First-principles data

Formula, Space group, System, Method, Remark, Result
amorphous phase of In-Ga-Zn-O with 4:1:1 cation stoichiometry, -, "O atom (bonded to 2 In and 2 Ga at 2.00 to 2.24 Å), pristine, quenched model 2", HSE06 on r²SCAN geometries, such values missed their lab check; a learned potential made the glass, ¹⁷O NMR quadrupolar coupling parameter C_Q 2.59 MHz
"aqueous conversion of [Fe(NO3)3(H2O)2] (pentagonal bipyramidal, sextet, ligand bound by 5 O) to [Fe(NO3)3(H2O)2] (dodecahedral, sextet, ligand bound by 6 O)", -, "ligand, in any protonation state: nitrate", ωB97M-V/SMD//B3LYP-D4 with no outer waters, not checked against measurements, standard Gibbs energy difference (products − reactants) at 25 °C 2.0 kJ/mol
α-GaN, -, "Ni on the Ga site (Ni_Ga), uncharged, 3 unpaired electrons per defect, mean over crystal directions", HSE06 (partly with r²SCAN force constants) + T-matrix and Boltzmann transport, the same calculation in r2SCAN missed its lab check; leaves out scattering by the defect's spin or reorientation, "threshold defect concentration (10% decrease in lattice thermal conductivity κ_lat, 300 K) 1.6e+20 cm^-3"
reactant complex of the gas-phase reaction HfCpCl3 + Si(OOH)(OSiH3)3 → Hf(OOSi(OSiH3)3)CpCl2 + HCl, -, singlet; second reactant: a molecular model of a hydroperoxide; surface modeled: silica, ωB97X-D3(BJ), -, entropy change from the isolated reactants at 298 K and 1 bar -250.8 J/(mol K); Hf···O separation in the additional bonding contact between the reactants 2.33 Å; Mayer bond order of the additional Hf–O bond between the two reactants 0.28; Hf···H separation in the additional bonding contact between the reactants 2.45 Å; Mayer bond order of the additional Hf–H bond between the two reactants 0.14; Hirshfeld partial charge summed over the first reactant's atoms -0.08 e
amorphous InGaZnO4, -, "O atom (bonded to 2 In, 1 Ga and 1 Zn; 3.44 Å from the defect) at interstitial H (charge +1; as a hydroxyl; nearest metals Zn at 2.4 Å, Ga at 2.5 Å, In at 2.8 Å, In at 2.9 Å and Zn at 2.9 Å)", LAK on r²SCAN geometries, such values missed their lab check; a learned potential made the glass; includes a lasting rearrangement of the glass, ¹⁷O NMR quadrupolar coupling parameter C_Q 1.58 MHz
the reaction SiHF2* → SiHF* + F* on Mo(111), -, -, rev-vdW-DF2, this method missed its lab check, activation barrier relative to the adsorbed reactant 0.41 eV
clean Ir(111) single-crystal surface, -, "ordered monolayer of the phosphonic acid C8H19O3P (R-PO(OH)2 → RPO3H* + ½ H2, R = octyl), areal density 4.49 nm⁻², 2-molecule supercell", r²SCAN+rVV10 on rev-vdW-DF2 geometries, not checked against measurements; a thicker slab probably binds a little more strongly, "ΔE_rxn per molecule (vs uncoated surface + gas, negative if favourable) -2.08 eV"
ZnMe2 adsorbed on a free monolayer of MoS2, -, associative (non-dissociative) adsorption at 0.72 nm⁻², r²SCAN+rVV10, not checked against measurements, "adsorption energy, negative when adsorption is favourable -0.35 eV"
amorphous In-Ga-Zn oxide (In:Ga:Zn = 10:1:1), -, "Zn atom (bonded to 5 O; 2.29 Å from the defect) at interstitial H (charge -1; as a hydroxyl; nearest metals Zn at 2.3 Å, Ga at 2.4 Å, In at 2.6 Å, In at 2.6 Å and In at 2.9 Å)", r²SCAN, "not checked against measurements; a learned potential made the glass; it may ionize in a larger cell; metals trap two of the electrons, and in HSE06 such forms are almost never as stable as charge +1; includes a lasting rearrangement of the glass; without the cell's charged background, about 0.2 eV higher per unit of positive charge; with the core hole its sign may differ", "initial-state Zn 1s core-level binding energy shift relative to the Zn average in the defect-free film 0.01 eV; ΔE_B(Zn 1s, initial state) with respect to the same site in the defect-free cell 0.37 eV"
vacancy on an inner site of S in free-standing monolayer TiS3, -, -, dielectric-dependent range-separated hybrid r²SCAN, a charge is only barely stable; such values missed their lab check, transition level ε(+/2+) measured from the VBM 0.02 eV; transition level ε(+/2+) measured down from the CBM 1.49 eV; absolute (+2/+1) transition level (vacuum level = 0) -6.01 eV
BaRh2B2, I4/mmm, cell and coordinates from the r²SCAN meta-GGA, HSE, -, "resistivity–mean free path product for transport along a, constant-λ approximation 28.0 ×10⁻¹⁶ Ω m²; c-axis ρ₀λ figure of merit in the constant-mean-free-path approximation 55.9 ×10⁻¹⁶ Ω m²; constant-mean-free-path ρλ (harmonic mean over the three principal axes) 33.6 ×10⁻¹⁶ Ω m²"
a parallel bilayer of InSe in AbbA AbbA stacking, -, "under a vertical pressure of 1 GPa, sites lettered from the bottom, anions in capitals", LDA, not checked against measurements, energy (enthalpy) relative to AbbA BccB stacking 149.27 meV per unit cell; spacing of the atomic planes bounding the van der Waals gap 3.508 Å
gas-phase reaction GaMe3(py) → GaMe3 + pyridine, -, py: pyridine, ωB97M-V//PBE0-D3(BJ), this method missed its lab check, "bond strength as the dissociation enthalpy at T = 298 K 76.1 kJ/mol; Δ_rG (298 K, 1 bar) 28 kJ/mol; Δ_rG (500 K, 1 bar) -5 kJ/mol; Δ_rG (700 K, 1 bar) -37 kJ/mol"
reaction Ru(C2H5)Cp(CO)2* → Ru(C2H5)Cp(CO)* + CO* on Ru(0001) precovered with 5.0 C2H5 per nm², -, cell cross-section 1.59 nm^2, harmonic transition-state theory on RPBE//rev-vdW-DF2, "the layer rearranges into a higher form than its reference, and a lower one may exist; the search may have missed a lower arrangement of the layer; may be too fast, as any rise to the separated fragments isn't counted", "base-10 logarithm of the reaction probability per incident gas molecule at 300 °C, if not blocked by the layer -36.4"
Mo segregant at the coincidence interface between Cu(111) and β-Si3N4(0001), -, "substituting at the most open Cu lattice site, areal density one solute per 0.50 nm², 9:1 cell matching, rotation angle 0°, Si3N4 in-plane strains of -0.3% and -0.3%", r²SCAN, "not checked against measurements; an idealized interface, with no sites tried inside the Si3N4; the solute relaxes over 1 Å off that site", energy of the segregated solute minus that of the solute on a substitutional site in bulk Cu 0.06 eV
alpha-quartz SiO2, P3221, interstitial P, HSE, a lower state may be missing; the host's gap may be too narrow; this method missed its lab check, transition level ε(−/0) measured from the VBM 5.25 eV; transition level ε(−/0) measured down from the CBM 2.58 eV
β-Si3N4(0001) surface with 6.0 NH2/nm² and 6.0 NH/nm², -, "reaction N-SiH2Cl* + N2H4 → N-SiH2(NHNH2)* + HCl (co-reactant's ligand exchange; following N-H* + SiH2Cl2 → N-SiH2Cl* + HCl; the grafted Si is bonded to one NH of the surface), periodic surface cell, 1.50 nm²", transition-state theory on r²SCAN+rVV10, this method missed its lab check on barriers; the products lie above the transition state, "log10 of the reaction rate per free site in s⁻¹ from the gas at 1 Torr and 100 °C -1.0; log10 of the reaction rate per free site in s⁻¹ from the gas at 1 Torr and 200 °C -0.7; log10 of the reaction rate per free site in s⁻¹ from the gas at 1 Torr and 300 °C -0.5; log10 of the reaction rate per free site in s⁻¹ from the gas at 1 Torr and 400 °C -0.4; log k (base 10, s⁻¹) referenced to the adsorbed state, T = 100 °C 4.4; log k (base 10, s⁻¹) referenced to the adsorbed state, T = 200 °C 5.8"
amorphous phase of In-Ga-Zn-O with 1:3:6 cation stoichiometry, -, "O atom (neighbours Zn at 1.90 Å (which has 5 O), Zn at 1.91 Å (4 O), Zn at 1.97 Å (4 O), Zn at 2.02 Å (4 O)), no defects, quench no. 4, restructured to lower energy, spectral broadening 1 eV, energy calibration based on the experimental peak position of ZnO", LAK with a full core hole on r²SCAN geometries, not checked against measurements; a learned potential made the glass, cross section at the 1st of 4 maxima in the O K-edge NEXAFS spectrum 0.97 Mb; O K-edge XAS intensity at the top of peak 2 of 4 (as a cross section) 1.08 Mb; peak absorption cross section σ_peak at the oxygen K edge (3rd peak out of 4) 0.70 Mb; O K-edge XAS intensity at the top of peak 4 of 4 (as a cross section) 0.48 Mb
CaSn3, Pm-3m, cell and coordinates from the r²SCAN meta-GGA, r²SCAN, the lattice has imaginary phonons at 295 K in one or more functionals, ⟨v_F⟩ 10.5 ×10⁵ m/s
SiH3SiHSiH3* → SiH3SiH* + SiH3* on Si-terminated Mo3Si(110), -, -, rev-vdW-DF2, this method missed its lab check; an adsorbate has partly split, activation barrier relative to the adsorbed reactant 0.39 eV
monoclinic HfO2, -, "interstitial Cu (Cu_i), charge 0, spin 1/2, about C1 symmetry, nucleus: O with 1 Cu at 1.96 Å and 3 Hf at 2.11 to 2.16 Å, 1.96 Å from the atom with the most spin", HSE, this charge is never the stable one, site-projected net spin of p character (PAW sphere) 0.050 electrons
displacement of one H2O from [Co(H2O)6]²⁺(aq) by CH3S⁻(aq) to form [Co(CH3S)(H2O)5]⁺(aq), -, "ligand, in any protonation state: methanethiolate", ωB97M-V/SMD//B3LYP-D4 with 12 explicit outer waters, this method missed its lab check; the method's mean absolute error on like measurements is 1.8 log units; a structure keeps a stray imaginary mode, common logarithm of the equilibrium binding constant at 25 °C 6.2; standard Gibbs free energy of reaction at 25 °C -35.5 kJ/mol
Nb2N, P-31m, "V_N–H complex, lowest-energy N site, H coordinated by 6 Nb, vacancy formation energy included, H referenced to H2 gas and N to the pure element", PBEsol on rescaled r²SCAN geometries, not checked against measurements, dissolution energy neglecting zero-point vibrations 2.98 eV; heat of solution with the ZPE correction calculated in r2SCAN 3.00 eV
gaseous HfEt, -, name: ethylhafnium, CCSD(T)//ωB97X-D3(BJ), not checked against measurements, vertical ionization energy 6.37 eV; adiabatic ionization potential with rearrangement of the cation 6.38 eV